Computed values

Calculations on a neutral Te vacancy in BaPb3Te4 [Cmmm] with r2SCAN+rVV10 yield a ΔM_tot per vacancy of 0.00 μ_B.

With HSE06, we obtain for YBO2Se [No. 36] an E_form of -2.65 eV/atom.

With RPBE, we obtain for the (111) face of L12 Pt3Ti (remark: on (111), nearest to Pt) an Ea(H2(g) dissociative adsorption, RPBE) of 0.24 eV, a DFT-RPBE transition state energy for dissociative chemisorption of H2 of 0.24 eV and a DFT-RPBE energy of side-by-side H2 dissociation products of -0.43 eV.

Calculations on MoO3 [No. 40] with r2SCAN+U yield an E_form of -1.83 eV/atom. When MoO3 (orthorhombic MoO3 type, Pnma) is measured, the formation enthalpy is -180.3 kcal/mol (298 K).

Calculations on interstitial Be in BiInO4 [Cmmm] with r²SCAN yield a binding energy of a single interstitial Be atom of 5.13 eV, a relaxation volume of one Be interstitial of 13.8 Å^3 and a ΔM_tot of the cell on adding one Be atom of 0.00 μ_B.

With r2SCAN+rVV10, we obtain for MnIn7As8S32 [I-4] (remark: the magnetic order is undecided) a maximum local moment m_max of 3.55 μ_B, a magnetic polarization J of 0.04 T and an energy by which FM order is favored over the best competing order of 0.0 meV per magnetic atom.

Calculations on the (11-21) surface of PrRhIn [P-62m] with r²SCAN yield a surface energy per unit area of 1.05 J m-2.

Calculations on ZrBiO4 [No. 2] with G0W0 from r2SCAN yield a calculated electronic energy gap Eg in the G0W0 approximation of 2.49 eV.